PBEsol+D3 predicts that Al$_{4}$As$_{3}$P (space group P$\bar{4}$3m) has an E$_{f}$ of -0.5 eV/atom.
r2SCAN meta-GGA predicts that the (010) face of TaNb$_{2}$N$_{3}$ (space group Cm) (8.8 Å thick film) has a work function of 4.3 eV.
WC predicts that TlGaTe$_{2}$ (space group I4/mcm) has an E$_{f}$ of -0.3 eV/atom.
DFT (PBE) predicts that zinc-blende AlAs (space group F$\bar{4}$3m) has a cell parameter a of 5.733 Å. Experiment gives it a = 5.661 Å (zincblende, 298 K).
DFT (PBEsol) predicts that the (0001) face of corundum-type Ti$_{2}$O$_{3}$ (4.6 Å thick film) has an E$_{surf}$ of 1.3 J/m2.
DFT (PBEsol) gives a neutral Co vacancy in CoNiSi$_{4}$ (space group Pmmn) (24-atom host supercell, chemical potentials taken from the elemental phases) a formation enthalpy of 3.0 eV.
PET-OMat-S (machine-learned potential) predicts that a neutral Mn-on-Ga antisite defect in MnPtGa (space group P6$_{3}$/mmc) (36-atom host supercell, chemical potentials taken from the elemental phases) has a formation enthalpy of 1.1 eV.
DFT (PBE) predicts that the (010) face of HfTiSi$_{2}$ (space group Pmc2$_{1}$) (15.4 Å thick film) has an E$_{surf}$ of 2.3 J/m2.
r2SCAN meta-GGA gives a neutral B interstitial in rock-salt HfN (space group Fm-3m) (54-atom cell, Hf-rich) (remark: doubtful) a formation enthalpy of 3.6 eV.
r2SCAN meta-GGA predicts that Cs$_{2}$CrFeCl$_{6}$ (space group C2/m) has a calculated E$_{gap}$ of 0.0 eV.
HSE06 hybrid DFT gives the (11$\bar{2}$0) face of wurtzite CdSe (space group P6$_{3}$mc) (8.6 Å thick film) a calculated E$_{gap}$ of 2.5 eV. Experimentally, bulk CdSe (hexagonal, P63mc) has a band gap of 1.7 eV.
PBEsol+D3(BJ) predicts that the (001) face of NaBH$_{4}$ (space group P4$_{2}$/nmc) (11.6 Å thick film) has an IP of 6.6 eV.
DFT (PBEsol) predicts that Heusler MnRh2Sn (space group Fm-3m) has a cell parameter a of 6.219 Å, a ρ$_{calc}$ of 10.48 g/cc, an average nearest-neighbour interatomic distance of 2.693 Å and a minimum nearest-neighbour distance of 2.693 Å. When MnRh2Sn (Fm-3m) is measured, a = 6.242 Å (L2_1 Heusler, 293 K).
r2SCAN meta-GGA gives the (11$\bar{2}$0) face of AgAuIn$_{2}$O$_{4}$ (space group P$\bar{6}$m2) (4.9 Å thick film) an IP of 4.7 eV.
DFT (PBE) gives the (001) face of Sr$_{2}$AgO$_{4}$ (space group I4/mmm) (18.7 Å thick film) (remark: doubtful) an E$_{surf}$ of 0.7 J/m2.
WC gives a Pb atom occupying a Ga lattice site in GaAlO$_{3}$ (space group R3c) (sublattice concentration 1/8) a net magnetic moment of the simulation cell (spin only) of 0.926 Bohr magnetons and a largest local spin magnetic moment μ$_{spin}$ of 0.237 Bohr magnetons.